Simulation summary

We ran r2SCAN meta-GGA on monoclinic TlPbO(AsO4) (C2/c, No. 15) and found that its electron effective mass me* at 7° from c is 1.1 m_e, its conduction-band effective mass 7° off the bc-plane normal is 2.1 m_e and its electron effective mass along the b axis is 4.1 m_e. We ran r²SCAN+rVV10 on monoclinic Tl2YP2S7 (C2/c, No. 15) and found that its electron effective mass along the b axis is 0.63 m_e, its electron effective mass along a direction 9° from [10−1] is 0.85 m_e and its electron effective mass along a direction 5° from [101] is 3.8 m_e. When tetragonal SrCeV2O8 (I-4m2, No. 119) is calculated with r2SCAN meta-GGA, the electron effective mass me* along the c direction is 12 m_e. When tetragonal CeYO2Br2 (P4mm, No. 99) is calculated with r²SCAN+rVV10, the conduction-band effective mass parallel to the ab plane is 1.7 m_e.